Calculated properties

Nb1 Tc2 V1 (space group Fm-3m, No. 225) | DFT (PBEsol) | phonon-limited resistivity at 300 K along the best direction, with spin-orbit coupling 9.49 μΩ cm | ratio of the highest to the lowest resistivity by direction, with spin-orbit coupling 1.00 | phonon-limited resistivity at 77 K by Ziman's formula, with spin-orbit coupling 0.98 μΩ cm | rise of the phonon-limited resistivity with temperature at 300 K, with spin-orbit coupling 0.385 % per K | Drude lifetime of the electrons at 300 K, with spin-orbit coupling 23.1 fs | plasma energy in PBEsol, with spin-orbit coupling 4.72 eV
Tl2In (space group P63/mmc) | DFT (PBEsol) | phonon-limited resistivity at 300 K along the best direction, with spin-orbit coupling 16.93 μΩ cm | ratio of the highest to the lowest resistivity by direction, with spin-orbit coupling 1.29 | phonon-limited resistivity at 77 K by Ziman's formula, with spin-orbit coupling 4.85 μΩ cm | rise of the phonon-limited resistivity with temperature at 300 K, with spin-orbit coupling 0.336 % per K | Drude lifetime of the electrons at 300 K, with spin-orbit coupling 4.3 fs | plasma energy in PBEsol, with spin-orbit coupling 7.59 eV
TlBi2 (space group P6/mmm) | DFT (PBEsol) | phonon-limited resistivity at 300 K along the best direction, with spin-orbit coupling 40.38 μΩ cm | ratio of the highest to the lowest resistivity by direction, with spin-orbit coupling 1.21 | phonon-limited resistivity at 77 K by Ziman's formula, with spin-orbit coupling 11.16 μΩ cm | rise of the phonon-limited resistivity with temperature at 300 K, with spin-orbit coupling 0.336 % per K | Drude lifetime of the electrons at 300 K, with spin-orbit coupling 2.7 fs | plasma energy in PBEsol, with spin-orbit coupling 6.35 eV
Lu3Sc4MgIr8 (space group Pm-3m) | DFT (PBEsol) | phonon-limited resistivity at 300 K along the best direction, with spin-orbit coupling 3.31 μΩ cm | ratio of the highest to the lowest resistivity by direction, with spin-orbit coupling 1.00 | phonon-limited resistivity at 77 K by Ziman's formula, with spin-orbit coupling 0.57 μΩ cm | rise of the phonon-limited resistivity with temperature at 300 K, with spin-orbit coupling 0.360 % per K | Drude lifetime of the electrons at 300 K, with spin-orbit coupling 81.3 fs | plasma energy in PBEsol, with spin-orbit coupling 4.26 eV
LuNi2CuZn2 (space group Cmmm) | DFT (PBEsol) | phonon-limited resistivity at 300 K along the best direction, with spin-orbit coupling 7.43 μΩ cm | ratio of the highest to the lowest resistivity by direction, with spin-orbit coupling 1.70 | phonon-limited resistivity at 77 K by Ziman's formula, with spin-orbit coupling 1.72 μΩ cm | rise of the phonon-limited resistivity with temperature at 300 K, with spin-orbit coupling 0.357 % per K | Drude lifetime of the electrons at 300 K, with spin-orbit coupling 16.9 fs | plasma energy in PBEsol, with spin-orbit coupling 5.37 eV
Al3 C7 Hf4 Zr1 (space group P3m1, No. 156) | DFT (PBEsol) | phonon-limited resistivity at 300 K along the best direction, with spin-orbit coupling 15.97 μΩ cm | ratio of the highest to the lowest resistivity by direction, with spin-orbit coupling 19.39 | phonon-limited resistivity at 77 K by Ziman's formula, with spin-orbit coupling 2.07 μΩ cm | rise of the phonon-limited resistivity with temperature at 300 K, with spin-orbit coupling 0.479 % per K | Drude lifetime of the electrons at 300 K, with spin-orbit coupling 25.0 fs | plasma energy in PBEsol, with spin-orbit coupling 2.89 eV
Ti5HgB8 (space group P-6m2) | DFT (PBEsol) | phonon-limited resistivity at 300 K along the best direction, with spin-orbit coupling 8.87 μΩ cm | ratio of the highest to the lowest resistivity by direction, with spin-orbit coupling 6.66 | phonon-limited resistivity at 77 K by Ziman's formula, with spin-orbit coupling 1.32 μΩ cm | rise of the phonon-limited resistivity with temperature at 300 K, with spin-orbit coupling 0.433 % per K | Drude lifetime of the electrons at 300 K, with spin-orbit coupling 38.6 fs | plasma energy in PBEsol, with spin-orbit coupling 3.20 eV
As1 Ba1 Sn1 Zn1 (space group I4/mmm, No. 139) | DFT (PBEsol) | phonon-limited resistivity at 300 K along the best direction, with spin-orbit coupling 24.40 μΩ cm | ratio of the highest to the lowest resistivity by direction, with spin-orbit coupling 32.64 | phonon-limited resistivity at 77 K by Ziman's formula, with spin-orbit coupling 8.01 μΩ cm | rise of the phonon-limited resistivity with temperature at 300 K, with spin-orbit coupling 0.341 % per K | Drude lifetime of the electrons at 300 K, with spin-orbit coupling 6.7 fs | plasma energy in PBEsol, with spin-orbit coupling 4.50 eV